Simulation summary

Within r2SCAN+rVV10, a freestanding (1̄11)-oriented monoclinic ZrO₂ (P21/c) thin film with a thickness of 6 cation layers (with 2 H2O taken up on each face, doped with 1 Ge for Zr per 44 Å² cell, dopants in the second cation layer) (remark: not checked against measurements) is found to have an average effective coordination number of Ge of 5.7, a mean germanium bond length ⟨d⟩ of 1.923 Å, an average Bader charge on the germanium atoms of 2.51 e and an average change in host bond vectors far from the dopant sites of 0.02 Å.